Computed values

Compound, Case, Functional, Minimum bond distance r_min(In–P) [angstrom], d_max(In–P) [angstrom], r(In_surf–O_ads) [angstrom]
clean (110) surface of InP, "surface In atom (bonded to 3 P, and to O of the adsorbate; 0.5 Å below the adsorbate-free surface's top heavy atom) beside intact adsorbed HCOOH, adsorption density 0.68 nm⁻²", r2SCAN+rVV10, 2.53, 2.54, 2.29